Computed values

Calculations on triclinic PdAgF₆ in P1̄, #2 with r2SCAN meta-GGA yield an elongation of the crystal's equilibrium form of 1.15, a degree of flatness of the equilibrium particle shape of 1.08, an area fraction of the dominant facet family in the Wulff shape of 35 %, a weighted surface energy of the Wulff shape of 0.29 J/m2, an E_f of a 5 nm nanoparticle of -1.380 eV per atom and a sphericity Ψ of the equilibrium particle shape of 0.80. With r2SCAN meta-GGA, we obtain for trigonal Al₇O₉ in P3̄, #147 (remark: with most of the surface rearranged) an elongation of the crystal's equilibrium form of 1, a degree of flatness of the equilibrium particle shape of 1.91, an area fraction of the dominant facet family in the Wulff shape of 42 %, a weighted surface energy of the Wulff shape of 1.19 J/m2, an E_f of a 5 nm nanoparticle of -2.880 eV per atom and a sphericity Ψ of the equilibrium particle shape of 0.86.